{"compound": "orthorhombic Ti3CN2", "space_group": "Immm", "method": "r2SCAN meta-GGA", "bulk modulus [GPa]": 286}
{"compound": "hexagonal Ru3Os", "space_group": "P63/mmc", "method": "r2SCAN meta-GGA", "bulk modulus [GPa]": 362}
{"compound": "Ba3In2Te2S4", "space_group": "Imm2", "method": "r2SCAN meta-GGA", "total magnetic moment per atom [μ_B/atom]": 0.00}
{"compound": "AgZn2AlSe4", "space_group": "I-42m", "method": "r2SCAN meta-GGA", "mass density [g/cc]": 5.10, "E_compound − E_competing phases [meV/atom]": 10, "crystal binding energy relative to isolated atoms [eV per atom]": 3.22}
{"compound": "monoclinic Zr8C2N3", "space_group": "C2/m", "method": "r2SCAN meta-GGA", "elastic shear modulus [GPa]": 96, "Young's modulus [GPa]": 245}
{"compound": "tetragonal BeCdSn2P4", "space_group": "I-4", "method": "perturbation theory (r2SCAN)", "optical dielectric constant (AMSET input)": 10.3}
{"compound": "orthorhombic Cs2PdAs2", "space_group": "Cmcm", "method": "r2SCAN+rVV10", "theoretical bandgap [eV]": 0.98}
{"compound": "delta-Lu6UO12", "method": "r2SCAN, from the elastic constants", "polycrystalline longitudinal sound velocity [km/s]": 4.96, "S-wave velocity V_S of the polycrystalline aggregate [km/s]": 2.55, "Debye characteristic temperature from elastic data [K]": 355}
{"compound": "orthorhombic Rb2Te3", "space_group": "Pnma", "method": "r2SCAN+rVV10", "total magnetic moment per atom [μ_B/atom]": 0.00}
{"compound": "monoclinic Ag2CdSiSe3S", "space_group": "Cm", "method": "G0W0 with spin-orbit coupling", "theoretical bandgap [eV]": 1.66}
{"compound": "trigonal Ba2Ga3Sn", "space_group": "P3m1", "system": "(0001) surface", "method": "r2SCAN meta-GGA", "specific surface energy [J/m2]": 0.85}
{"compound": "chalcopyrite copper aluminium disulphide", "method": "Meep, on r2SCAN with the gap of HSE06", "193 nm extinction ratio as a wire-grid polarizer [dB]": 37.5, "transmittance of the wire-grid polariser at a wavelength of 193 nm [%]": 27}